Task: estimate the WC result for a 2D form of FeSe (iron selenide).
Answer: workfunction 4.37 eV

Q: What does r2SCAN+rVV10 give for the neutral zirconium vacancy in ordered Hf0.5Zr0.5N (space group P4/mmm) (under +1% of biaxial strain in the (001) plane, 32-atom cell)?
A: The density of states within about 0.4 eV of the Fermi energy is 0.298 states/eV per atom.

Task: estimate the HSE06@PBE result for the (001) facet of cassiterite (tin dioxide) (4.9 Å film).
Answer: calculated direct band gap 2.100 eV
When bulk SnO2 (P42/mnm) is measured, the band gap is 3.5 eV (approximate).

Q: What does DFT (LDA) give for a 2D form of InTe (indium monotelluride) (space group R3m) (1 layer) (remark: doubtful)?
A: The effective mass of electrons is 0.14 mₑ.